{"compound": "trigonal Pd2Al3", "space_group": "P-3m1, trigonal", "system": "unsupported 0.8-nm-thick nanosheet with (10-10) faces, made, 7 atomic layers, Al-terminated on both sides, T = 300 K, transport along [1-210]", "method": "PBEsol on rescaled r2SCAN geometries", "remark": "not checked against measurements", "width-normalised ballistic conductance for a chemical potential shift of -0.2 eV [G₀/nm]": 4.21, "width-normalised ballistic conductance for a chemical potential shift of -0.1 eV [G₀/nm]": 4.35, "width-normalised ballistic conductance for a chemical potential shift of +0.1 eV [G₀/nm]": 4.93, "width-normalised ballistic conductance for a chemical potential shift of +0.2 eV [G₀/nm]": 6.18}
{"compound": "the transition state of the gas-phase ligand exchange WH2Cp2 + Al(C2H5)3 → WH(C2H5)Cp2 + AlH(C2H5)2", "system": "singlet path", "method": "ωB97X-D3(BJ)", "W-H distance (breaking bond) [angstrom]": 2.52, "W–H Mayer BO (bond being broken)": 0.24, "Al-C distance (breaking bond) [angstrom]": 2.08, "Al–C Mayer BO (bond being broken)": 0.74, "incipient W–C bond distance [angstrom]": 2.99, "forming-bond W-C Mayer BO": 0.32}
{"compound": "interstitial hydrogen in amorphous indium tin zinc oxide (In:Sn:Zn = 3:1:2)", "system": "145-atom cell, configuration 2", "method": "HISS", "remark": "a learned potential made the glass; the activation energy is too high, to judge by measurements on In-Ga-Zn oxides", "percolation barrier for migration, referenced to the deepest site, charge +1 [eV]": 1.14}
{"compound": "clean Si0.5Ge0.5(001)-(2×1) surface", "system": "band of the Si-Si stretch of SiH2 bonded to two Si (mixed with the Si-Si stretch of SiH3 bonded to Si; one mode per cell) at the reacting site after the step Si2H6(g) → Si2H5* + H* (at the two atoms of one dimer (bare Si and bare Si)), 2.5 nm² surface cell", "method": "r2SCAN+rVV10", "remark": "the product may have lower forms", "average bond length for the stretching mode [angstrom]": 2.335, "Cartesian force constant of the bonded pair projected onto the bond axis [eV/Å²]": 8.9, "relative contribution of the named vibration to the band [%]": 52}
{"compound": "individual nickel atom adsorbed on the (0001) surface of cobalt under an equibiaxial compressive strain of 1.5%", "method": "transition-state theory on RPBE", "remark": "not checked against measurements; only a scale, as the barrier is under 3 kT", "hop frequency per pathway in the easiest direction at 250 °C [s⁻¹]": 1.4e+11, "hop frequency per pathway in the easiest direction at 400 °C [s⁻¹]": 2.6e+11}
{"compound": "hydroxylated monoclinic ZrO2(-111), with 4.5 bridging OH per nm²", "system": "reaction O-Zr(OMe)3* + H2O → O-Zr(OH)(OMe)2* + MeOH (co-reactant's ligand exchange; following O-H* + Zr(OMe)4 → O-Zr(OMe)3* + MeOH; the grafted Zr is bonded to two O of the surface), 1.33 nm² cell", "method": "r2SCAN+rVV10", "newly formed Zr–O bond distance in the final state [angstrom]": 1.96}
{"compound": "initially bare Al(110), then modified (added Br: 4.4 per nm²)", "system": "recoil ejection of AlBr from the surface, kick along the outward normal to the group AlBr as a whole, which has 7 Al-Al bonds to the surface and whose Al lies 2.31 Å below the highest atom, 0.90 nm² cell at 0 K", "method": "PBEsol on r2SCAN geometries", "remark": "the same calculation in r2SCAN missed its lab check on differences between elements' cohesive energies", "energy required to fully detach neutral AlBr without re-optimisation of either fragment [eV]": 2.58}
{"compound": "P on Si's site with added H near the interface of HfO2/SiO2 on Si(001)", "system": "interface 1 (SiO2 on the upper Si(001) face), 7.2 Å into the Si", "method": "r2SCAN", "remark": "one site in one model; the passivant doesn't stay bonded at the defect; not checked against measurements", "energy released on trapping interstitial hydrogen from 6.5 Å inside the silicon (positive if bound, Fermi energy at the silicon valence band top) [eV]": -0.30, "binding energy relative to interstitial H at a depth of 6.5 Å in the Si (positive if bound) with the Fermi level at Si midgap [eV]": 0.25, "energy cost of moving the bound H to an interstitial site 6.5 Å into the Si when the Fermi level lies at the Si conduction band minimum (CBM) [eV]": 0.62}
{"compound": "non-crystalline In2O3", "system": "H atom (neighbours In at 1.72 Å (which has 5 O); nearest O at 2.53 and 2.72 Å) at interstitial H (charge -1; as H on metal; nearest metals In at 1.7 Å, In at 3.1 Å, In at 3.1 Å, In at 3.2 Å and In at 3.5 Å)", "method": "LAK on r2SCAN geometries", "remark": "such values missed their lab check, which had only other elements; a learned potential made the glass; usually not the lowest form at this charge; includes a lasting rearrangement of the glass", "²H quadrupole coupling C_Q (eQV_zz/h) [MHz]": 0.061, "η (EFG)": 0.08}
{"compound": "layer-ordered wurtzite AlN with all dopants in every second basal plane (Mg on 25% and Zr on 25% of all cation sites)", "system": "supercell of Al24Mg12Zr12N48, σ_ij = 0 for all components", "method": "r2SCAN+rVV10", "unit-cell volume per cation site [Å^3]": 24.36, "ratio of lattice constants c/a": 1.563, "mean dimensionless internal parameter, u": 0.3885}
{"compound": "hexagonal lanthanum sesquioxide", "system": "Co atom occupying a La lattice site, charge +3, spin 5/2, about Cs symmetry, nucleus: La with 7 O at 2.32 to 2.75 Å, 3.4 Å from the atom with the most spin, mean of 2 alike", "method": "r2SCAN on HSE06 geometries", "remark": "hardly checked against measurements for such a metal; a lower, rearranged state exists; the isotropic part lacks core polarization", "¹³⁹La isotropic hyperfine coupling constant [MHz]": 7.32, "lanthanum-139 axial hyperfine parameter b (with A∥ = a + 2b) [MHz]": 2.11}
{"compound": "gaseous Fe(CO)4(NMe3)", "system": "name: tetracarbonyl(trimethylamine)iron", "method": "B2GP-PLYP-D3(BJ)//ωB97X-D3(BJ)", "remark": "not checked against measurements; the double hybrid and the other functionals disagree", "vertical IE [eV]": 8.52, "AIE [eV]": 7.96}
{"compound": "N on O's site near the interface of amorphous HfO2 on amorphous In3GaZn2O8", "system": "2.6 Å into the amorphous In3GaZn2O8 from interface 1, at a site bonded to 3 In + 1 Zn", "method": "HSE06", "remark": "one site in one model; a metastable level; the glass itself may hold the carrier; includes a wider rearrangement of the stack; this method missed its lab check", "(+2/+1) charge transition level above the VBM of amorphous In3GaZn2O8 [eV]": 1.54, "CTL (+2/+1) depth below the a-In3GaZn2O8 CBM [eV]": 0.72, "(+2/+1) charge transition level above the VBM of amorphous HfO2 [eV]": 1.85, "CTL (+2/+1) depth below the a-HfO2 CBM [eV]": 3.70, "(+1/0) charge transition level above the VBM of amorphous In3GaZn2O8 [eV]": 1.83, "CTL (+1/0) depth below the a-In3GaZn2O8 CBM [eV]": 0.43}
{"compound": "cubic ordered Ga0.25Al0.75P", "space_group": "P-43m, cubic", "system": "Cr atom occupying a Ga lattice site, ordered compound, μ_i set to the pure elements", "method": "HSE06", "remark": "a hybrid suits this metal reservoir poorly; not checked against measurements", "formation energy with the Fermi level at midgap [eV]": 1.50, "q minimizing the formation energy E_f(q) at E_F = E_g/2 above the VBM [e]": 0.00, "formation energy in the +1 charge state with the Fermi level at the valence band maximum [eV]": 1.09, "formation energy in the 0 charge state with the Fermi level at the valence band maximum [eV]": 1.50, "formation energy in the -1 charge state with the Fermi level at the valence band maximum [eV]": 2.75, "formation energy in the -2 charge state with the Fermi level at the valence band maximum [eV]": 5.03}
{"compound": "bare tetragonal SrTiO3(001), TiO2-ended", "system": "ordered monolayer of the amine C12H27N (R-NH2 → RNH2*, R = dodecyl), 1-molecule cell, 3.3 molecules/nm²", "method": "optB88-vdW on rev-vdW-DF2 geometries", "remark": "not checked against measurements", "reaction energy per molecule relative to the uncoated surface and gas-phase molecules (negative = favorable) [eV]": -2.55}
{"compound": "reaction Mo(CH2CHCH2)Cp(CO)2* → Mo(CH2CHCH2)Cp(CO)* + CO* on Mo(110) precovered with 11.4 O per nm²", "system": "supercell area of 1.75 nm²", "method": "harmonic transition-state theory on optB88-vdW//rev-vdW-DF2", "remark": "the same calculation in rev-vdW-DF2 missed its lab check on clean surfaces' barriers; the layer rearranges into a higher form than its reference, and a lower one may exist; the layer has a lower arrangement that the search missed; only an estimate, as no saddle converged; may be too fast, as any rise to the separated fragments isn't counted", "log10 k_fwd (s⁻¹) at 200 °C": -1.2, "log10 k_fwd (s⁻¹) at 300 °C": 1.1, "log10 k_fwd (s⁻¹) at 400 °C": 2.6}
{"compound": "AlN(10-10) (clean surface)", "system": "surface N atom (bonded to 3 Al, and to Al of the adsorbate; level with the adsorbate-free surface's top heavy atom) beside reacted AlMe2(OiPr) (split into C4H10AlO (on Al and N) and CH3 (on Al)), surface concentration Γ = 0.59 nm⁻²", "method": "r2SCAN ΔSCF on r2SCAN+rVV10 geometries", "remark": "its lab check passed, but had no case like this; other products may be lower", "N 1s BE (vs. E_vac of the adsorbate-free surface, one-point calibration to experiment) [eV]": 401.07, "XPS chemical shift of N 1s from the substrate component [eV]": -0.04, "N 1s CLS in the initial-state approximation, relative to the substrate peak [eV]": -0.16, "N 1s core-level shift from the substrate line (final-state part only) [eV]": 0.12}
{"compound": "diamond(111) surface with a full monolayer of H, one per top C atom", "system": "etch step (*C)3CH + HF(g) → (*C)2CHF + *CH (HF breaking the C-C back bond), cell area 0.88 nm²", "method": "r2SCAN+rVV10", "remark": "charges from the smooth valence density", "total Bader charge of the gas-derived atoms at the transition state [e]": -0.68, "total Bader charge Q of the gas-derived atoms in the adsorbed-product structure [e]": -0.70}
{"compound": "TiCpCl3 adsorbed on Al-terminated Al3Ti(110) precovered with 8.6 Cl per nm²", "system": "1.4 nm² cell", "method": "rev-vdW-DF2", "remark": "this method missed its lab check on clean surfaces; the surface itself rearranges; an adsorbed state may be short-lived; may include a further rebuilding of the surface; the layer is metastable; it binds differently on the clean surface", "adsorption energy difference from the bare surface (positive if weaker) [eV]": 0.37}
{"compound": "4H-carborundum", "system": "O atom occupying a C lattice site neighboring a Ga atom occupying a Si lattice site, 4H polytype, charge 0, spin 1/2, on the hexagonal site of Si and the quasi-cubic site of C, about C1 symmetry, nucleus: C with 4 Si at 1.88 to 1.89 Å, 4.58 Å from the atom with the most spin", "method": "r2SCAN on HSE06 geometries", "Voronoi atomic spin population ρ [electrons]": 0.018}
{"compound": "amorphous InGaZnO4 of low density (5.24 g/cm³)", "system": "O atom (of those within 4 Å) whose 1s level changes most at an O vacancy (charge 0)", "method": "LAK ΔSCF on r2SCAN geometries", "remark": "not checked against measurements; a learned potential made the glass; some sites aren't minima in HSE06; some sites include a lasting rearrangement of the glass", "O 1s XPS binding-energy shift from the element's mean in the defect-free film (33-site average) [eV]": 0.05, "lowest of 33 site-resolved oxygen 1s binding-energy shifts, with the oxygen mean in the defect-free film taken as zero [eV]": -0.81, "highest of 33 site-resolved oxygen 1s binding-energy shifts, with the oxygen mean in the defect-free film taken as zero [eV]": 0.90, "O 1s binding energy shift scatter (1σ, 33 sites) [eV]": 0.45}
{"compound": "amorphous In-Zn mixed oxide with a molar In-to-Zn ratio of 1:2", "system": "O atom (bonded to 1 In and 3 Zn; 2.92 Å from the defect) at interstitial H (charge -1; as a hydroxyl; nearest metals Zn at 2.5 Å, Zn at 2.5 Å, In at 2.7 Å, In at 2.9 Å and Zn at 3.0 Å)", "method": "r2SCAN", "remark": "not checked against measurements; a learned potential made the glass; it may ionize in a larger cell; metals trap two of the electrons, and in HSE06 such forms are almost never as stable as charge +1; includes a lasting rearrangement of the glass; without the cell's charged background, about 0.2 eV higher per unit of positive charge; with the core hole its sign may differ", "initial-state ΔBE(O 1s) vs. the O mean in the defect-free film [eV]": 0.12, "O 1s binding energy shift without final-state effects, relative to the same atom in the absence of the defect [eV]": 0.02}
{"compound": "the gas-phase ligand exchange ZrF4 + SiH2Cl2 → ZrHF3 + SiHCl2F", "method": "PW6B95-D3(BJ)//ωB97X-D3(BJ)", "remark": "not checked against measurements", "enthalpy change from reactants to products at 298 K [kJ mol⁻¹]": 77.0}
{"compound": "cubic gallium monoarsenide", "system": "vacant As site neighboring a C atom occupying an As lattice site, charge -1, spin 1/2, about C1 symmetry, nucleus: Ga with 3 As at 2.50 to 2.61 Å and 1 Ga at 2.84 Å, 3.56 Å from the atom with the most spin", "method": "HSE06", "remark": "this charge is never the stable one", "Voronoi atomic spin population ρ [electrons]": 0.049, "N_s↑ − N_s↓ in the atom's PAW sphere [electrons]": 0.017, "l = 1 component of the spin population in the atom's PAW sphere [electrons]": 0.011, "atomic d spin population ρ_d (PAW sphere) [electrons]": 0.007}